(311)-oriented cubic Au2HfAl surface in Fm-3m | r2SCAN | surface formation energy: 1.39 J/m²
(0001)-oriented trigonal Zr14Nb3C16O2 surface in P-3m1 | r2SCAN | surface formation energy: 0.20 J/m²